{"formula": "indium tin gallium fluoride InSnGaF6", "sg": "P3", "xc": "HSE06", "remark": "doubtful: it includes the strain energy of another functional's geometry", "E_f [eV/atom]": -2.3}
{"formula": "zinc-blende Si0.5Ge0.5", "xc": "WC", "remark": "doubtful: it includes the strain energy of another functional's geometry", "ΔE vs. P4322 order [meV/atom]": 6.718}
{"formula": "AlNbO4", "sg": "P21212", "case": "+1% biaxial strain in the (100) plane", "xc": "GW (G0W0 from r2SCAN)", "calculated bandgap energy [eV]": 3.8}
{"formula": "Li2Ba2AsBi", "sg": "P-6m2", "xc": "r2SCAN", "E_f [eV/atom]": -1.1}
{"formula": "N", "sg": "P42/mnm", "xc": "LAK", "remark": "doubtful: it includes the strain energy of another functional's geometry", "energy difference ΔE with respect to the R-3c phase [meV/atom]": -0.85}
{"formula": "K2Se5", "sg": "C2/m", "case": "at 4 GPa", "xc": "PBEsol", "average volume per atom [Å³/atom]": 24}
{"formula": "CaPd4In2Sn intermetallic", "sg": "R-3m", "xc": "optB88-vdW", "electronic DOS in a window of about ±0.2 eV centered on the Fermi energy [states/eV per atom]": 0.336}
{"formula": "Ni9AlSn2 intermetallic", "sg": "P4/mmm", "xc": "r2SCAN", "E_f [eV/atom]": -0.2}